{"compound": "InGa2AlSb4", "space_group": "Pmn21", "method": "r²SCAN+rVV10, averaged at 300 K", "mean hole effective mass m_h* [m₀]": 0.31}
{"compound": "Sn2TeSe", "space_group": "Pmn21", "method": "r2SCAN", "calculated Kane energy E_P of the lowest direct interband transition [eV]": 0.38}
{"compound": "K2BrClF2", "space_group": "I4mm, tetragonal", "method": "r²SCAN+rVV10", "V/N [Å³/atom]": 30.2}
{"compound": "tetragonal GeO2", "method": "PBE0", "magnetic moment [μB per atom]": 0.00}